Task: estimate the r²SCAN+rVV10 result for MoRu (space group Pmmn).
Answer: electronic density of states near the Fermi level (within about 0.4 eV) 0.907 states/eV per atom

Q: What does DFT (r2SCAN) give for Sc3NiCu2 (space group P4/mmm)?
A: The E_form is -0.36 eV atom⁻¹.